First-principles data

Task: estimate the r²SCAN result for Nb3PdAu [I4mm].
Answer: ΔEf -0.24 eV per atom